Calculations on Sn₃(P₂O₇)₂ (P2₁/c) with r²SCAN+SOC yield an energy separation of the spin-split valence bands of 0.00 meV, a valence-band spin-splitting constant of 0.00 eV Å, a conduction-band spin splitting of 0.00 meV and a coefficient α of the linear-in-k spin splitting in the conduction band of 0.00 eV Å.
Calculations on LuCm(PO4)2 (I-4m2) with DFT-r2SCAN yield a cell volume per atom of 12 Å³ per atom.
With r²SCAN+U, we obtain for the strontium calcium cobalt oxide SrCaCoO₄ (P1̄) a spacing between the uppermost valence band and the next one of like spin of 0.03 eV.
With r²SCAN+rVV10, we obtain for CH₇F₅N₆O₂S (P1̄) a ΔE_hull of 402 meV atom⁻¹, an energy of cohesion of 3.65 eV/atom and a mass density of 2.14 g/cm3.
Calculations on SrPt4Sn12 (Im-3) with DFT-r2SCAN yield an E_form of -0.4 eV/atom.
Calculations on MgSi(BO3)2 (R-3) with DFT-HSE06 yield a calculated E_gap of 7.8 eV.
With DFT-r2SCAN, we obtain for Pt₉Zn₂In intermetallic (P4/mmm) a per-atom electron population of the occupied In(5p) states of 2.1 and an indium 5p band centre (filled states only, Fermi level at zero) of -4.74 eV.
Calculations on Hf6IrTe2 (P-62m) with DFT-r2SCAN yield a bulk modulus of 136 GPa.